Computed values

rev-vdW-DF2 gives scission of surface-bound Ru(PF2)2(PF3)2 into surface-bound Ru(PF2)2(PF3) and PF3 on Ru(0001) (remark: this method missed its lab check) a forward barrier E_a,fwd, referenced to the adsorbed reactant of 0.65 eV.